First-principles data

| Compound | Symmetry | System | Method | Quadrupole coupling constant (QCC) eQV_zz/h for sulfur-33 [MHz] | EFG asymmetry parameter η | net spin within the atom's Voronoi cell [electrons] | p-orbital spin population in the atom's PAW sphere [electrons] |
|---|---|---|---|---|---|---|---|
| wurtzite AlN | P63mc | Ca on Al's site next to S on N's site, charge +1, spin 1/2, about Cs symmetry, nucleus: S with 3 Al at 2.18 to 2.19 Å and 1 Ca at 2.47 Å, part of the defect, 3.52 Å from the atom with the most spin | hybrid DFT (HSE06) | 7.52 | 0.09 | 0.002 | 0.002 |